First-principles data

La5Cu6 in Cmmm by r2SCAN (remark: the magnetic order is undecided) => net magnetic moment μ 0.1 Bohr magnetons per atom
NaCu₁₅P₁₆N₃₂ in I4̄ by r2SCANh => average volume per atom 10 Å³/atom
Y₄HfIr₅ in P4/mmm by r2SCAN => average volume per atom 19 Å³/atom
Sr2IrTaO6 in C2/m by r2SCAN => computed E_g (direct) 1.91 eV
RhCd12As23 in P1, (010) surface by r2SCAN+rVV10 (remark: perhaps lowered by a distortion) => E_surf 0.7 J/m²
RhSn₂ in Fm3̄m by r2SCAN => mass per unit volume 8.82 g/cm^3, energy relative to competing phases -37 meV/atom, cohesive energy (E_coh) 4.36 eV/atom, density of states at the Fermi energy 0.38 per eV per atom [measured: RhSn2 (CoGe2 type): density = 9.39 g/cm³ (low-temperature form)]
TmCu₄Be in R3m by r2SCAN (remark: 4f moments left out) => net magnetic moment μ 0.0 Bohr magnetons per atom
Hf₃Cu₄Ge₂ in P6̄2m by r2SCAN => mass per unit volume 11.24 g/cm^3, energy relative to competing phases -27 meV/atom, cohesive energy (E_coh) 5.21 eV/atom, density of states at the Fermi energy 0.33 per eV per atom